Calculated properties

Task: estimate the ωB97X-D3(BJ) result for the gas-phase protolysis Rh(MeCp)(chd) + HBr → Rh(chd)Br + MeCpH (MeCpH: 1-methylcyclopentadiene, chd: 1,3-cyclohexadiene).
Answer: Rh-Br distance (new bond in the first product) 2.38 Å, Rh-Br Mayer bond order (new bond in the first product) 0.85, Hirshfeld charge on the Rh in the first product 0.29 e, H-C distance (new bond in the second product) 1.11 Å and H-C Mayer bond order (new bond in the second product) 0.92